First-principles data

Calculations on an O2 molecule at an interstitial site in amorphous InGaZnO with an In:Ga:Zn ratio of 5:1:6 (at a site beside a void where it rests at charge 0 as a triplet O2 molecule, with O bonded to In at 2.64 Å, and O bonded to Zn at 2.29 Å, Zn at 2.38 Å) with r²SCAN (remark: a learned potential made the glass; not checked against measurements, and a related check on crystals missed; one site in one model; includes a lasting rearrangement of the glass) yield a transition level (0/-2) below Ec of 0.42 eV, an acceptor level (0/-1) below Ec of 0.40 eV and a double acceptor level (-1/-2) below Ec of 0.45 eV.